DFT results

| crystal | symmetry | system | functional | remark | result |
|---|---|---|---|---|---|
| rhombohedral Ca3MgTcO6 | R-3c | - | r2SCAN meta-GGA | - | net spin moment 0.00 Bohr magnetons per atom |
| monoclinic YCF7 | P21 | - | r2SCAN+rVV10 | - | cell volume per atom 13.1 Å³/atom |
| tetragonal Sr2NiN2 | I4/mmm | - | r2SCAN meta-GGA | the magnetic order is undecided | net spin moment 0.00 Bohr magnetons per atom |
| hexagonal LiNbCrB6 | P63/mmc | - | r2SCAN meta-GGA | - | cell volume per atom 8.3 Å³/atom |
| orthorhombic Li2CoN | Immm | - | r2SCAN meta-GGA | - | ΔEf -0.36 eV atom⁻¹ |
| trigonal TlAgSn2Te2 | P3m1 | - | r2SCAN+rVV10 | - | ΔEf -0.10 eV atom⁻¹ |
| orthorhombic AgNiFeSnO5 | Cmc21 | - | r2SCAN+U | - | D_calc 6.86 g/cc; energy relative to competing phases 123 meV/atom |
| orthorhombic NaLaRe2O6 | Pmc21 | - | HSE06 hybrid DFT | - | calculated bandgap 2.33 eV |
| pseudowollastonite-type BaGeO3 | - | - | r2SCAN meta-GGA | - | shear modulus μ 30 GPa; Young's modulus of elasticity 78 GPa |
| tetragonal Cr3B2 | P4/mbm | - | r2SCAN meta-GGA | - | cell volume per atom 8.9 Å³/atom |
| BiNi2TiO6 | P212121 | - | r2SCAN+U+rVV10 | - | ΔEf -1.80 eV atom⁻¹ |
| tetragonal MnFe2Pd | I-4m2 | - | r2SCAN meta-GGA | - | D_calc 8.46 g/cc; energy relative to competing phases 253 meV/atom; cohesion energy 4.18 eV atom⁻¹; DOS(EF) 0.64 per eV per atom |
| hexagonal AuScTe3 | P63/mmc | - | r2SCAN+rVV10 | - | maximum local moment m_max 0.23 Bohr magnetons; μ0M 0.00 T; abs(P(EF)) 0.00 %; ferromagnetic stabilization energy relative to the lowest competing magnetic order -6 meV per magnetic atom |
| orthorhombic Au2HgIn | Pmmn | - | r2SCAN+rVV10 | - | net spin moment 0.00 Bohr magnetons per atom |
| Cs3Al2H9 | P63/mmc | - | r2SCANh | - | calculated bandgap 4.42 eV |
| monoclinic Ca3TbAlTi3O12 | Pc | - | B3LYP | 4f moments left out | net spin moment 0.00 Bohr magnetons per atom |
| tetragonal LiCd2GaTe4 | I-42m | - | r2SCAN+rVV10 | - | shear modulus μ 14 GPa; Young's modulus of elasticity 37 GPa |
| Cs2CoO3 | Cmce | - | r2SCAN meta-GGA | - | calculated bandgap 1.40 eV |
| triclinic KTaS4 | P1 | - | HSEsol | - | net spin moment 0.00 Bohr magnetons per atom |
| monoclinic LiCa6Ni3O12 | C2 | - | r2SCAN meta-GGA | - | cell volume per atom 11.4 Å³/atom |
| orthorhombic Sn2Sb2O5 | Cmc21 | - | r2SCAN+rVV10 | - | net spin moment 0.00 Bohr magnetons per atom |
| rhombohedral CrWN2 | R-3m | - | r2SCAN meta-GGA | - | shear modulus μ 187.2 GPa; Young's modulus of elasticity 459 GPa |
| tetragonal Zn3RuO4 | I4/mmm | (211)-oriented surface | r2SCAN meta-GGA | - | surface energy σ 1.05 J m-2 |
| Hg2ICl | P-421m | - | HSE06 hybrid DFT | - | calculated bandgap 1.20 eV |